AgF [P63/mmc, hexagonal] / HSE06 (remark: doubtful: it relaxed to a cell whose proportions differ from the given one's by over 8%) / calculated smallest direct gap 1.999 eV [measured: AgF (Fm-3m): smallest direct gap 4.63 eV (single crystal, direct transition at zone centre)]
TlRhTiMg [F-43m, cubic] / DD-r2SCANH / calculated smallest direct gap 1.330 eV
PNO [P32] / HSE06 / calculated smallest direct gap 7.484 eV
Rb4H4TeSSe2 [Cm, monoclinic] / HSE12s / calculated smallest direct gap 3.605 eV / hole mass (harmonic mean over directions) 1.081 m_e / shear modulus (Hill average) 4.49 GPa / Young's modulus (Hill average) 11.77 GPa / Poisson's ratio (Hill average) 0.311 / longitudinal speed of sound in a polycrystal 2.343 km/s
BeZnS2 [P3m1], -3% uniaxial strain along [1-100] / PBEsol0 / calculated smallest direct gap 4.883 eV
AuBa2P [Fm-3m, cubic] / HSE06 / calculated smallest direct gap 1.308 eV
Cd4HgZnS6 [P3m1], on the lattice of Cd4HgZnSe6 / HSE06 / calculated smallest direct gap 1.365 eV
GeBi2Te4 [R-3m, rhombohedral], -1.2% uniaxial strain along [1-100] / HSE06 / calculated smallest direct gap 1.056 eV [measured: unstrained GeBi2Te4 (trigonal, R-3m): band gap 0.19 eV]
SnZnSc2O6 [R3, rhombohedral], +2% uniaxial strain along [0001] / HSE06 / calculated smallest direct gap 4.797 eV
Mg2Cs2Si2O7 [P-31m, trigonal] / B1WC / calculated smallest direct gap 6.071 eV
Al6N5P [P31m], -2.4% biaxial strain in the (0001) plane / DD-PBE0 / calculated smallest direct gap 4.698 eV
NbAg3S2TeSe [Cm, monoclinic], -1% biaxial strain in the (001) plane / HSE06 / calculated smallest direct gap 2.505 eV
CuCsC2 [P4/mmm, tetragonal] / HSE06 / calculated smallest direct gap 2.935 eV
AlInS3 [R3c, rhombohedral] / r²SCAN / calculated smallest direct gap 2.324 eV
NaSrN [I4mm, tetragonal] / r2SCANh / calculated smallest direct gap 1.701 eV
Sr3SbBr3 [Pm-3m, cubic], on the lattice of Sr3AsBr3 / HSE06 / calculated smallest direct gap 2.040 eV